First-principles data

PET-OMAD-S (machine-learned potential) predicts that Y3Zn2Ga (P4/mmm, tetragonal) has an elastic constant C44 of 47.71 GPa, a Poisson's ratio (Hill average) of 0.276, a longitudinal speed of sound in a polycrystal of 4.211 km/s, a transverse speed of sound in a polycrystal of 2.341 km/s and an elastic Debye temperature of 277.7 K.
DFT-HSE06 predicts that Zr2Pt2SnSi (R3m) has an elastic constant C44 of 68.53 GPa, a Poisson's ratio (Hill average) of 0.298, a longitudinal speed of sound in a polycrystal of 5.097 km/s, a transverse speed of sound in a polycrystal of 2.734 km/s and an elastic Debye temperature of 334.2 K.
PET-OMat-S (machine-learned potential) predicts that Mg3Sc4Rh (P4/mmm, tetragonal) has an elastic constant C44 of 48.61 GPa, a Poisson's ratio (Hill average) of 0.266, a longitudinal speed of sound in a polycrystal of 5.390 km/s, a transverse speed of sound in a polycrystal of 3.045 km/s and an elastic Debye temperature of 360.2 K.
MACE-MPA-0 (machine-learned potential) predicts that Pd2NiAu (R-3m, rhombohedral) has an elastic constant C44 of 39.89 GPa, a Poisson's ratio (Hill average) of 0.365, a longitudinal speed of sound in a polycrystal of 4.099 km/s, a transverse speed of sound in a polycrystal of 1.889 km/s and an elastic Debye temperature of 256.0 K.